First-principles data

crystal & case & functional & remark & log₁₀(r(TiN(100))/r(ZrO2)), T = 150 °C \\
\hline
bare TiN(100) versus hydroxylated monoclinic ZrO2(-111), with 4.5 bridging OH per nm² & initial uptake of tetrakis(dimethylamido)zirconium after the inhibitor bis(dimethylamino)dimethylsilane (100 Pa; a full layer wherever it stays), precursor supplied at 10 Pa & transition-state theory on rev-vdW-DF2//r2SCAN+rVV10 (no better than guessing on published processes) & this method missed its lab check on sticking probabilities; first steps on ideal surfaces, not a film's selectivity; this approach missed its lab check on selectivity; uptake on TiN(100) is rough; uptake on ZrO2 may be too low & 56.0 \\